B₂CrO₆Zn (R-3), neutral boron-on-zinc antisite defect, 40-atom simulation cell by r2SCAN meta-GGA -> N(E) within ~0.4 eV of EF 0.180 states/eV per atom, electron spin polarization in an energy window around EF 99.99 %, total spin magnetic moment of the cell 9 μB, highest spin moment of any atom 2.299 μB
HgNi₅ (Cmmm) by DFT (PBEsol) -> bulk modulus B 195 GPa
PdGa5 (I4/mcm), neutral Ga-on-Pd antisite, 24-atom cell, Pd-rich by r2SCAN meta-GGA (remark: doubtful) -> E_form 2.83 eV
MoSe₂TaTe₂ (P3m1), bromine atom occupying a tellurium lattice site (site 1 of 4), substitution level 1/12 by rVV10 -> unit-cell parameter a 3.542 Å, lattice parameter c 27.02 Å, average bond length at the dopant site (3 nearest neighbors) 2.666 Å, atomic volume change ΔΩ/Ω0 -0.876 %
beta-moly disilicide, rhenium atom occupying a molybdenum lattice site, substitution level 1/9 by r2SCAN meta-GGA -> unit-cell parameter a 4.578 Å, lattice parameter c 6.584 Å, average bond length at the dopant site (10 nearest neighbors) 2.614 Å, atomic volume change ΔΩ/Ω0 -0.227 %
Ba3Ag2Sn2 (C2/m) by HSE06 hybrid DFT -> calculated band gap 0.00 eV
FeAl (Pm-3m), Au substituting for Fe, 1 in 16 by r2SCAN meta-GGA (remark: doubtful: the cells may be in different spin or electronic states, so their differences needn't come from the stated change) -> N(E) within ~0.4 eV of EF 0.749 states/eV per atom, electron spin polarization in an energy window around EF -49.35 %, total spin magnetic moment of the cell 17.36 μB, highest spin moment of any atom 2.118 μB
Pd₂Sc₃Zn, (110) surface slab, roughly 9 Å in thickness, outermost Pd sites occupied by Cu by DFT (PBEsol) -> work function φ 3.58 eV
BeSb₂Si (I-42d), boron atom occupying a silicon lattice site, substitution level 1/8 by r2SCAN meta-GGA -> ΔE_sub 1.12 eV
BaIrRhP2 (I-4m2), (100) surface, 3.9 Å film by DFT (PBEsol) (remark: doubtful: the cells may differ in a second way, such as a distortion that only some of them made, so their differences needn't come from the stated change) -> surface energy γ 1.25 J m⁻²
ScGe3 (Cmcm), neutral Sc vacancy, 32-atom cell, Ge-rich by HSE06 hybrid DFT (remark: doubtful: it includes the strain energy of another functional's geometry) -> E_form 2.15 eV
Ir4Co (R-3m) by PET-OMat-S (machine-learned potential) -> Voigt–Reuss–Hill shear modulus 188.1 GPa, E_VRH 465.4 GPa, elastic constant C11 587.4 GPa, elastic constant C12 168.6 GPa, elastic constant C13 141.7 GPa, elastic constant C33 578.4 GPa
AlB2-type vanadium diboride, sodium atom occupying a vanadium lattice site, substitution level 1/8 by WC -> N(E) within ~0.4 eV of EF 0.349 states/eV per atom
OSSb₂Se (C2/m) by r2SCAN meta-GGA -> effective mass of electrons 0.29 m_e
Li9Sb2As (Immm) by DFT (PBEsol) (remark: doubtful) -> relative permittivity εr (electronic contribution, averaged over directions) 9.609, mean long-wavelength refractive index 3.100
Y3CuAl5, (10-10) film, about 12 Å thick (on the ordered crystal's own axes) by optB86b-vdW+U+SOC -> N(E) within ~0.2 eV of EF 0.501 states/eV per atom
CuIn₃Pd₄ (P4/mmm), cadmium atom occupying a palladium lattice site (8-fold site), substitution level 1/16 by DFT (PBEsol) -> ΔE_sub 1.68 eV
Cd5S3Te2 (R3m), Cl substituting for S (site 2 of 3), 1 in 12 by r2SCAN meta-GGA -> unit-cell parameter a 4.377 Å, lattice parameter c 53.38 Å, average bond length at the dopant site (4 nearest neighbors) 2.839 Å, atomic volume change ΔΩ/Ω0 1.569 %
CuLa₂Si₂ (C2/m), gallium atom occupying a silicon lattice site (3-fold site), substitution level 1/12 by HSE06 hybrid DFT -> N(E) within ~0.4 eV of EF 0.475 states/eV per atom
Ca₂InZn₇ (P-4m2) by PET-MAD-S 1.6 (machine-learned potential) -> ΔHf -0.29 eV atom⁻¹
MnS₄Sn (P2/m), free-standing 2D crystal, 1L nanosheet by r²SCAN+rVV10 -> highest spin moment of any atom 3.268 μB
paramontroseite vanadium(IV) oxide (Pnma), hydrogen atom occupying an oxygen lattice site (site 1 of 2), substitution level 1/16 by MS-B86bl (remark: doubtful: it includes the strain energy of another functional's geometry) -> ΔE_sub 3.38 eV
Lu₄Na₄S₇Se (R3m) by HSE06 hybrid DFT -> calculated band gap 3.19 eV
I₂La₂Sn (R-3m), yttrium atom occupying a lanthanum lattice site, substitution level 1/14 by rVV10 -> ΔE_sub 0.28 eV
Ba₂CuZn(10-11) slab (P6₃/mmc), 11.2 Å thick by BEEF-vdW -> N(E) within ~0.2 eV of EF 0.978 states/eV per atom
MoNbS₃Se (Pm) by rVV10 -> ΔHf -0.96 eV atom⁻¹
AlSZr₃ (Cmcm), hafnium atom occupying a zirconium lattice site (15-fold site), substitution level 1/18 by r²SCAN+SOC -> N(E) within ~0.4 eV of EF 0.631 states/eV per atom
K2LiGaAs2 (Cmce), (110) surface, 14.4 Å film by HSE06 hybrid DFT -> electron affinity χ 2.17 eV
ordered BaS₀.₂₅Se₀.₇₅(11-20) slab (R-3m), 6.9 Å thick by HSE06 hybrid DFT -> calculated band gap 1.92 eV
LaCoBN (P4/nmm), (100) surface, 9.2 Å film by DFT (PBEsol) -> work function φ 3.13 eV
Y3Sc2InN6 (C2), Ca substituting for Y (site 1 of 3), 1 in 9 by HSE06 hybrid DFT -> calculated largest gap near EF 1.855 eV, calculated HOMO-LUMO energy gap ΔEHL 0.000 eV
LiNbO3-type ZnGeO3 (R3c), Zr substituting for Zn, 1 in 8 by HSE06 hybrid DFT -> calculated largest gap near EF 3.306 eV, calculated HOMO-LUMO energy gap ΔEHL 3.306 eV